cadmium tin arsenide [P-4m2], neutral missing cadmium atom, supercell of 32 atoms by r²SCAN (remark: doubtful: the moment doesn't fit the electron count, so bands are partly filled on this k-mesh) -> total magnetization of the cell 0.701 Bohr magnetons, largest atomic spin magnetic moment 0.067 Bohr magnetons
KBaSb(11-20) [P6$_3$/mmc], 8.9 Å thin film by r²SCAN -> CBM depth below vacuum 2.4 eV
Mg$_3$Zn$_4$S$_7$ [Cm], neutral missing zinc atom (site 2 of 4), supercell of 42 atoms by r²SCAN -> mean outward displacement of first-shell atoms from the defect site 0.020 Å, maximum host-atom displacement Δr$_{max}$ 0.102 Å
CdZnGeO$_4$ [I2$_1$2$_1$2$_1$], neutral missing germanium atom, supercell of 28 atoms by r²SCAN -> mean outward displacement of first-shell atoms from the defect site 0.219 Å, maximum host-atom displacement Δr$_{max}$ 0.588 Å
VFe$_2$S$_4$ [Cm] by PBEsol+SOC (remark: doubtful: a missing or small moment may come from starting with too little spin, or none) -> density of states within about 0.4 eV of the Fermi energy 0.739 states/eV per atom
Sc$_3$Zr [P-6m2], niobium dopant on a zirconium site, site fraction 1/9 by GGA-PBEsol -> substitutional energy 0.5 eV
NdNi2B2C [I4/mmm], neutral Nd vacancy, 30-atom cell, from the pure elements by BEEF-vdW (remark: doubtful: it includes the strain energy of another functional's geometry) -> energy of formation 4.1 eV
Sr$_2$NiCuAs$_2$ [P-6m2], neutral antisite copper on the arsenic sublattice (next to 3 Ni), supercell of 24 atoms by HISS (remark: doubtful) -> density of states within about 0.4 eV of the Fermi energy 0.210 states/eV per atom
Ti$_5$Fe$_4$Rh(110) [P4/mmm], 6.2 Å thin film by GGA-PBEsol -> density of states within about 0.2 eV of the Fermi energy 0.939 states/eV per atom, largest atomic spin magnetic moment 0.970 Bohr magnetons
V$_2$Fe(10-10) [P-3m1], 14.0 Å thin film by r²SCAN -> density of states within about 0.2 eV of the Fermi energy 0.730 states/eV per atom
MnPd$_2$O$_6$ [P-31m], 2D sheet, 1-layer slab by DFT-LDA -> total magnetic moment per atom 0.3 μB per atom
La$_2$Rh$_2$Au(100) [P4/mbm], 7.4 Å thin film by HSEsol+SOC -> computed energy gap 0.0 eV
Pt$_{16}$GaCu$_{15}$ [R-3m] by sX-LDA -> density of states within about 0.4 eV of the Fermi energy 0.293 states/eV per atom
GdOs2 [P63/mmc], neutral Os vacancy (site 2 of 2), 36-atom cell by r²SCAN -> density of states within about 0.4 eV of the Fermi energy 0.829 states/eV per atom, spin polarization near the Fermi level 3.66 %, total magnetization of the cell 81.14 Bohr magnetons, largest atomic spin magnetic moment 7.176 Bohr magnetons
GaAlSSe2 [Cc], (010) surface, 5.7 Å film by HSE12s+SOC -> E$_{vac}$ − E$_{VBM}$ 6.6 eV
Ta3Mo4 [R-3m], (0001) surface, 19.5 Å film by HSE -> density of states within about 0.2 eV of the Fermi energy 0.528 states/eV per atom
Pd$_4$Ag$_5$(001) [I4/mmm], 4.0 Å thin film by HSE12s -> computed energy gap 0.0 eV
Cr$_4$N [Fdd2] by GGA-PBEsol -> density of states within about 0.2 eV of the Fermi energy 1.071 states/eV per atom
Cu$_2$HgSnS$_3$Te [Cm], phosphorus dopant on a sulfur site (site 2 of 2), site fraction 1/12 by r²SCAN -> lattice parameter along the a axis 8.111 Å, cell parameter along the b axis 8.107 Å, unit-cell parameter c 6.938 Å, doped-site bond distance d$_{avg}$, averaged over the 4 nearest neighbours 2.359 Å, atomic volume change ΔΩ/Ω$_0$ -0.138 %
clausthalite (lead selenide), magnesium dopant on a lead site, site fraction 1/16 by r²SCAN -> lattice parameter along the a axis 6.147 Å, doped-site bond distance d$_{avg}$, averaged over the 6 nearest neighbours 2.891 Å, atomic volume change ΔΩ/Ω$_0$ -1.685 %
HfTaCN(11-20) [P3m1], 4.6 Å thin film by r2SCAN+D3(BJ) -> density of states within about 0.2 eV of the Fermi energy 0.693 states/eV per atom
TaMoSSe$_3$ [P3m1], neutral missing tantalum atom (next to 3 S and 3 Se), supercell of 48 atoms by HSE06+D3(BJ) -> density of states within about 0.4 eV of the Fermi energy 0.219 states/eV per atom
SrMg2CrN4 [Pmn21], (110) surface, 8.8 Å film by HISS (remark: doubtful: it includes the strain energy of another functional's geometry) -> surface energy γ 1.1 J/m²
Ti$_2$VTa$_3$Ge$_3$ [Amm2] by DFT-LDA (remark: doubtful: it includes the strain energy of another functional's geometry) -> E$_{form}$ -0.4 eV/atom